Calculated properties

We ran DFT-LDA on monoclinic Sn<sub>2</sub>PbGeSe<sub>8</sub> (P2/m) (+1.5% shear, axes [100] and [010]) and found that its density of states within about 0.4 eV of the Fermi energy is 0.557 states/eV per atom.
We ran DFT-LDA on tetragonal ZrRu<sub>2</sub>N<sub>3</sub> (P4/mmm) and found that its density of states within about 0.4 eV of the Fermi energy is 0.969 states/eV per atom, its spin polarisation of the electronic states near the Fermi level is -0.15 % and its highest spin moment of any atom is 0.335 Bohr magnetons.
When tetragonal Ag<sub>2</sub>CuAuGa<sub>8</sub> (I4/mmm) is calculated with r2SCAN meta-GGA, the density of states within about 0.4 eV of the Fermi energy is 0.291 states/eV per atom and the AgCuGa<sub>4</sub>–AgAuGa<sub>4</sub> mixing energy (P4/mmm endmembers as reference) is 1.368 meV per atom.
We ran DFT-LDA on trigonal Zr<sub>2</sub>CrN (P-3m1) and found that its density of states within about 0.4 eV of the Fermi energy is 0.766 states/eV per atom and its highest spin moment of any atom is 2.014 Bohr magnetons.
We ran r2SCAN meta-GGA on monoclinic Ta<sub>2</sub>NbRu<sub>6</sub>Pt<sub>3</sub> (C2/m) (P = 6 GPa) and found that its density of states within about 0.4 eV of the Fermi energy is 0.661 states/eV per atom.
We ran r2SCAN meta-GGA on Pd5Al7 (I4mm) and found that its density of states within about 0.4 eV of the Fermi energy is 0.310 states/eV per atom.
We ran r2SCAN meta-GGA on triclinic MnCoPtNi (P-1) and found that its density of states within about 0.4 eV of the Fermi energy is 0.592 states/eV per atom, its spin polarisation of the electronic states near the Fermi level is -37.60 % and its highest spin moment of any atom is 3.841 Bohr magnetons.
We ran DFT-LDA on orthorhombic CrWSi<sub>4</sub> (F222) and found that its density of states within about 0.4 eV of the Fermi energy is 0.319 states/eV per atom.
When monoclinic SrPdMnSiGe (C2) is calculated with optB86b-vdW, the density of states within about 0.4 eV of the Fermi energy is 0.628 states/eV per atom, the spin polarisation of the electronic states near the Fermi level is 0.97 % and the highest spin moment of any atom is 2.891 Bohr magnetons.
When Ta2NbSi3C6 (P3m1) is calculated with r2SCAN+D3(BJ), the density of states within about 0.4 eV of the Fermi energy is 0.316 states/eV per atom.
When orthorhombic Ba<sub>2</sub>Br<sub>5</sub> (Ibam) ((001) biaxial strain, ε = -0.75%) is calculated with optPBE-vdW, the density of states within about 0.4 eV of the Fermi energy is 0.247 states/eV per atom, the E<sub>strained</sub> − E<sub>unstrained</sub> is 0.719 meV per atom and the mean in-plane normal stress in the tension-positive convention is -0.421 GPa.
When alpha-Ti is calculated with DFT-LDA, the density of states within about 0.4 eV of the Fermi energy is 1.271 states/eV per atom.
We ran HSE06 hybrid DFT on antiperovskite Co<sub>3</sub>InN and found that its density of states within about 0.4 eV of the Fermi energy is 0.216 states/eV per atom, its spin polarisation of the electronic states near the Fermi level is -45.24 % and its highest spin moment of any atom is 1.194 Bohr magnetons.
We ran r2SCAN+SOC on orthorhombic Sc<sub>9</sub>HfZr<sub>2</sub> (Immm) and found that its density of states within about 0.4 eV of the Fermi energy is 1.488 states/eV per atom.
We ran SCAN+rVV10 on Fe3Co2Pd (P2/m) and found that its density of states within about 0.4 eV of the Fermi energy is 0.664 states/eV per atom, its spin polarisation of the electronic states near the Fermi level is -63.63 % and its highest spin moment of any atom is 3.077 Bohr magnetons.
When cubic CrO<sub>2</sub> (Pa-3) is calculated with r2SCAN+SOC, the density of states within about 0.4 eV of the Fermi energy is 0.222 states/eV per atom, the highest spin moment of any atom is 2.500 Bohr magnetons and the largest single-atom μ<sub>orb</sub> (magnitude) is 0.024 Bohr magnetons.
When orthorhombic Ti<sub>3</sub>MoW<sub>2</sub>Ge<sub>2</sub>Si (Amm2) is calculated with TPSS, the density of states within about 0.4 eV of the Fermi energy is 0.742 states/eV per atom and the Ti<sub>3</sub>Mo<sub>3</sub>Ge<sub>2</sub>Si–Ti<sub>3</sub>W<sub>3</sub>Ge<sub>2</sub>Si mixing energy (P-62m endmembers as reference) is -0.960 meV per atom.
When tetragonal Sc<sub>2</sub>Au<sub>2</sub>CuAg (I4/mmm) is calculated with HISS, the density of states within about 0.4 eV of the Fermi energy is 0.270 states/eV per atom and the ScAuAg–ScAuCu mixing energy (P4/mmm endmembers as reference) is 12.26 meV per atom.
We ran HSE03 on ScAu4Zn (P-1) and found that its density of states within about 0.4 eV of the Fermi energy is 0.331 states/eV per atom.
When TiTa2C2 (Immm) is calculated with HSE12s, the density of states within about 0.4 eV of the Fermi energy is 0.345 states/eV per atom.
We ran DFT (PBEsol) on orthorhombic Ti<sub>2</sub>PtNiSi<sub>2</sub> (Pmn2<sub>1</sub>) (lattice parameters set to Ti<sub>2</sub>PtPdSi<sub>2</sub> values) (remark: doubtful: the average over energy may be far from the value at the Fermi level itself, and can even change the other way) and found that its density of states within about 0.4 eV of the Fermi energy is 0.533 states/eV per atom.
When tetragonal Ti<sub>2</sub>VBi (P4/mmm) is calculated with HSE06 hybrid DFT, the density of states within about 0.4 eV of the Fermi energy is 0.651 states/eV per atom.
We ran DFT (PBEsol) on rhombohedral Ge<sub>2</sub>Si<sub>3</sub>C<sub>2</sub> (R3m) (P = 2 GPa) and found that its density of states within about 0.4 eV of the Fermi energy is 0.181 states/eV per atom.
We ran rev-vdW-DF2 on monoclinic AuSn (P2/m) and found that its density of states within about 0.4 eV of the Fermi energy is 0.399 states/eV per atom.